{"formula": "alpha-Al2O3", "case": "defect pair of a vacancy on the O sublattice and a vacancy on the O sublattice, charge -1, spin 1/2, about Ci symmetry, nucleus: Al with 3 O at 1.88 to 2.06 Å, with the most spin, mean of 2 alike", "xc": "DD-PBE0 on HSE06 geometries", "remark": "the isotropic part lacks core polarization", "isotropic ²⁷Al HFCC [MHz]": 243, "axial hyperfine coupling constant b of ²⁷Al with A∥ = a + 2b [MHz]": 25.7}
{"formula": "wurtzite AlN", "case": "Ge at the N position, charge 0, spin 1/2, about C1 symmetry, nucleus: Al with 3 N at 1.85 to 1.88 Å and 1 Ge at 2.28 Å, 2.28 Å from the atom with the most spin", "xc": "r2SCAN on HSE06 geometries", "remark": "the isotropic part lacks core polarization", "isotropic ²⁷Al HFCC [MHz]": 105, "axial hyperfine coupling constant b of ²⁷Al with A∥ = a + 2b [MHz]": 17.4}